Calculated properties

[r²SCAN] B₂GaRh₅Zn₂ (P4/mbm): average atomic basin volume of rhodium from Bader analysis = 15.4 Å3, average atomic basin volume of zinc from Bader analysis = 11.1 Å3, average atomic basin volume of gallium from Bader analysis = 11.0 Å3, average atomic basin volume of boron from Bader analysis = 6.5 Å3